DFT results

Calculations on Ag2Zn2In2TeSe5 in P1 with DFT (r2SCAN) (remark: doubtful) yield a harmonic average of the effective mass of holes over crystal directions of 0.190 m_0. With PET-OMat-S (machine-learned potential), we obtain for AlZn2Cu3 in Cmmm a lowest optical phonon frequency at Γ (imaginary shown as negative) of 23.98 cm⁻¹. With OFR2, we obtain for TiAg2CdS4 in I-4 (keeping the MgAg2TiS4 lattice) a calculated minimum direct band gap of 1.607 eV. With SevenNet-l3i5 (machine-learned potential), we obtain for Co2RhNi3Sc6 in Immm (remark: without LO-TO splitting) an ω_max(Γ) of 281 cm⁻¹. Calculations on Bi2Li2RbK3 in Pm with DFT (r2SCAN) yield an atomic volume of 38 Å³ per atom. Calculations on GaNiPdBa in R3m with hybrid DFT (HSE06) yield a lowest optical phonon frequency at Γ (imaginary shown as negative) of 46.80 cm⁻¹. Calculations on TiAuGa in F-43m (-1.2% biaxial strain in the (001) plane) with DFT-PBEsol yield an atomic volume of 18 Å³ per atom. Calculations on AuBaSi2P3 in P21/m with DFT-PBEsol yield a calculated E_gap of 0.7 eV. With DFT-PBEsol, we obtain for VMoCr2N4 in P3m1 (ε_biax = +2.4% in the (0001) plane, all other strains zero) a lowest optical phonon frequency at Γ (imaginary shown as negative) of 149.7 cm⁻¹. With DFT (LDA), we obtain for RhSc6P2 in P-62m an enthalpy of formation of -1.0 eV atom⁻¹. With DFT (r2SCAN), we obtain for NiIrYP2 in I-4m2 a c-axis resistivity scaling figure of merit (ρ_0λ) of 8.812 10⁻¹⁶ Ω m². Calculations on SrMgCu2Ag2 in P-3m1 (on the lattice of SrMgCu2Zn2) with hybrid DFT (HSE06) (remark: without LO-TO splitting) yield an ω_max(Γ) of 220 cm⁻¹.